First-principles data

Task: estimate the r2SCAN result for ScGeTaO6 (P4_2nm, No. 102).
Answer: second-order elastic constant C13 147.8 GPa, second-order elastic constant C33 493.3 GPa, second-order elastic constant C44 107.2 GPa, Hill-averaged Poisson ratio 0.283, speed of sound (longitudinal, polycrystalline) 7.563 km s⁻¹ and polycrystalline shear wave velocity 4.162 km s⁻¹

Q: What does PET-OMat-S (machine-learned potential) give for Rb2K2ZnP2 (R-3m, No. 166) (uniaxial strain ε = +2.4% along [1-100])?
A: The E_strained − E_unstrained is 1.288 meV per atom and the uniaxial stress (+ tensile, − compressive) is 0.444 GPa.

Q: What does optB88-vdW give for FeIn4 (Im-3m) (remark: doubtful)?
A: The electronic DOS in a window of about ±0.2 eV centered on the Fermi energy is 0.376 states/eV per atom.

Q: What does PBEsol give for LiFePb2O6 (I4/m, No. 87)?
A: The magnetization M is 0.16 μB per atom.